learned potential, on a structure that it relaxed and DFT didn't predicts that the (11-1) surface of monoclinic P2 Ru2 W1 Zr1 [P2$_{1}$/m] has a MLIP adsorption energy of N (MLIP-relaxed structure, no DFT relaxation) of -1.72 eV.

learned potential, on a structure that it relaxed and DFT didn't gives the (001) surface of SmTcIrP2 [P4/nmm] a MLIP adsorption energy of N (MLIP-relaxed structure, no DFT relaxation) of 0.56 eV, a MLIP adsorption energy of O (MLIP-relaxed structure, no DFT relaxation) of -0.79 eV and a ΔE_N* − ΔE_O* (ML potential, geometry relaxed by the same potential and not by DFT) of 1.35 eV.

learned potential, on a structure that it relaxed and DFT didn't predicts that the (100) surface of LaIr2P2 [P4/nmm] has a MLIP adsorption energy of N (MLIP-relaxed structure, no DFT relaxation) of -0.40 eV, a MLIP adsorption energy of O (MLIP-relaxed structure, no DFT relaxation) of -0.84 eV and a ΔE_N* − ΔE_O* (ML potential, geometry relaxed by the same potential and not by DFT) of 0.43 eV.

learned potential, on a structure that it relaxed and DFT didn't predicts that the (101) surface of orthorhombic C4 Mo1 Re1 W2 [Pmm2] has a MLIP adsorption energy of N (MLIP-relaxed structure, no DFT relaxation) of -0.62 eV.